* ordered Mg0.5Cd0.5S (P4/mmm, #123): LDA V/N 18.3 A^3/atom